{"compound": "MgLa2Rh3Ge4", "space_group": "P-4m2", "system": "K_{La}, sublattice concentration 1/8", "method": "LAK", "D(E) averaged from about 0.4 eV below to about 0.4 eV above EF [states/eV per atom]": 0.580}
{"compound": "Ir2Zn2Ga", "space_group": "P4/mbm", "system": "neutral Ir_{Ga}, 30-atom simulation cell, with respect to the elemental phases", "method": "DFT (LDA)", "remark": "doubtful: it includes the strain energy of another functional's geometry", "E_f [eV]": 2.42}
{"compound": "CaPbF6", "space_group": "Fm-3m", "system": "In_{Pb}, sublattice concentration 1/4", "method": "hybrid DFT (HSE06)", "remark": "doubtful: the run may have ended in a false, metastable or unconverged electronic or spin state", "calculated largest Eg near the Fermi energy [eV]": 5.474, "calculated E_gap (HOMO-LUMO) [eV]": 0.000}
{"compound": "HfGeO4", "space_group": "C2/c", "system": "neutral Ge_{Hf}, 24-atom simulation cell", "method": "optB86b-vdW", "calculated largest Eg near the Fermi energy [eV]": 2.052, "calculated E_gap (HOMO-LUMO) [eV]": 2.052}